## Li2Na2SeTe (P4mm, #99)
PBEsol+SOC results
heat of formation: -0.87 eV atom⁻¹

## VMoPtNi (Pmmm)
hybrid DFT (HSE06) results
heat of formation: -0.27 eV atom⁻¹